First-principles data

a single C adatom on Nb(110) / r2SCAN+rVV10 (remark: not checked against measurements; the adatom is metastable, as it's lower once it enters or rearranges the surface) / adatom binding energy relative to the free atom (negative = bound): -8.513 eV
single Cl adatom on bare rutile TiO2(110) / PBEsol (remark: not checked against measurements; depends on the slab's thickness) / adatom binding energy relative to the free atom (negative = bound): -1.088 eV
single Co adatom on Ta(110) with W in a quarter of its top layer / PBEsol (remark: the same calculation in r2SCAN+rVV10 missed its lab check on metal adatoms; functionals disagree on its spin; the added element's arrangement is assumed) / adatom binding energy relative to the free atom (negative = bound): -5.662 eV
single Y adatom on uncoated RuAl(110) / rev-vdW-DF2 (remark: the same calculation in r2SCAN+rVV10 missed its lab check on metal adatoms) / adatom binding energy relative to the free atom (negative = bound): -5.687 eV
isolated Ti atom adsorbed on 1L-MoS2 at +1.5% biaxial strain / HSE06+D3(BJ)//r2SCAN+rVV10 (remark: the same calculation in r2SCAN+rVV10 missed its lab check on metal adatoms; the adatom is metastable, as it's lower once it enters or rearranges the surface; functionals disagree on its spin) / adatom binding energy relative to the free atom (negative = bound): -2.583 eV
Cl adatom on Mo(100) / r2SCAN+rVV10 (remark: not checked against measurements; the slab's magnetism may be an artefact) / adatom binding energy relative to the free atom (negative = bound): -4.829 eV
Al adatom on Ru(10-10) / r2SCAN+rVV10 (remark: this method missed its lab check on metal adatoms; the slab's magnetism may be an artefact) / adatom binding energy relative to the free atom (negative = bound): -5.032 eV
Al/Co(0001) (single adatom, 3% biaxial tensile strain) / RPBE (remark: the same calculation in r2SCAN+rVV10 missed its lab check on metal adatoms) / adatom binding energy relative to the free atom (negative = bound): -3.175 eV
P adatom on W(100) / RPBE (remark: not checked against measurements) / adatom binding energy relative to the free atom (negative = bound): -6.344 eV
a single O adatom on bare CoSi2(111), ending in a Si-Co-Si trilayer / RPBE (remark: not checked against measurements) / adatom binding energy relative to the free atom (negative = bound): -5.054 eV
a single S adatom on monolayer 1T-HfS2 / PBEsol (remark: not checked against measurements) / adatom binding energy relative to the free atom (negative = bound): -2.614 eV
isolated Sb adatom on clean β-Si3N4(0001) / r2SCAN+rVV10 (remark: not checked against measurements; the surface is metastable, as it has a lower form) / adatom binding energy relative to the free atom (negative = bound): -3.072 eV
single Co adatom on one pseudomorphic layer of Pd grown on Cu(111) / r2SCAN+rVV10 (remark: this method missed its lab check on metal adatoms; a lower site may have been missed; the adatom is metastable, as it's lower once it enters or rearranges the surface; the adatom is partly embedded, or the surface buckles under it; the added element's arrangement is assumed) / adatom binding energy relative to the free atom (negative = bound): -3.438 eV
Cl adatom on Au(111) / r2SCAN+rVV10 (remark: not checked against measurements) / adatom binding energy relative to the free atom (negative = bound): -2.692 eV
isolated F atom on a single MoSe2 layer / r2SCAN+rVV10 (remark: not checked against measurements) / adatom binding energy relative to the free atom (negative = bound): -1.579 eV
a single W adatom on bare wurtzite ZnO(10-10) / rev-vdW-DF2 (remark: the same calculation in r2SCAN+rVV10 missed its lab check on metal adatoms; a lower site may have been missed; the adatom is metastable, as it's lower once it enters or rearranges the surface) / adatom binding energy relative to the free atom (negative = bound): -3.886 eV
a single Fe adatom on Ni(100) / RPBE (remark: the same calculation in r2SCAN+rVV10 missed its lab check on metal adatoms) / adatom binding energy relative to the free atom (negative = bound): -3.837 eV
Ti/Rh(111) (single adatom, 1.5% biaxial tensile strain) / PBEsol (remark: the same calculation in r2SCAN+rVV10 missed its lab check on metal adatoms) / adatom binding energy relative to the free atom (negative = bound): -7.185 eV
W adatom on Os(0001) / RPBE (remark: the same calculation in r2SCAN+rVV10 missed its lab check on metal adatoms) / adatom binding energy relative to the free atom (negative = bound): -6.492 eV
Sn adatom on Ag(100) / PBEsol (remark: the same calculation in r2SCAN+rVV10 missed its lab check on metal adatoms) / adatom binding energy relative to the free atom (negative = bound): -3.713 eV
single Pd adatom on uncoated ZrN(100) / r2SCAN+rVV10 (remark: this method missed its lab check on metal adatoms; the program warned about an electronic state) / adatom binding energy relative to the free atom (negative = bound): -3.478 eV
a single Pd adatom on bare NiSi(010), in the setting Pnma, whose b is the shortest axis / RPBE (remark: the same calculation in r2SCAN+rVV10 missed its lab check on metal adatoms; the thin slab distorts; the surface is metastable, as it has a lower form) / adatom binding energy relative to the free atom (negative = bound): -4.034 eV